Crystal; Theory; Hole barrier from the first layer into the second [eV]; Calculated first layer's gap [eV]; Calculated second layer's gap [eV]
Y0.5Bi0.5Al0.5In0.5O3/CaSnO3 on SrTiO3(001); a dielectric-dependent hybrid with spin–orbit coupling; 1.676; 4.231; 5.189
Ge/Zn0.6875Mg0.3125S0.625Te0.375 on Ge(110); HSE06 with spin–orbit coupling; 1.250; 0.716; 2.161